Compound  Symmetry  Method  Shortest Mg nearest-neighbour distance [Å]  Longest Mg–neighbour distance in the first coordination sphere [Å]
ZnMnMgN3  Cc, No. 9  DFT-PBE  2.082  2.119
MgMnOSe  Pm  DFT-PBE  2.143  2.196
Mg3Zn2O5  C2/m  DFT-PBE  2.115  2.141
Mg5ZnO6  P2/m  DFT-PBE  2.111  2.137
Mg3Zn3Al4N8  C2  DFT-r2SCAN  2.060  2.341
Mg3N2O8  P21/c, No. 14  DFT-PBE  2.000  2.167
Cd4MgO5  Cm, No. 8  DFT-PBEsol  1.972  2.010
ZnMgO2  C2/m, No. 12  DFT-PBEsol  2.098  2.122
MgCdZn4O6  P2/m  DFT-r2SCAN  2.153  2.178
MgCdZnO3  P21  DFT-r2SCAN  1.952  1.986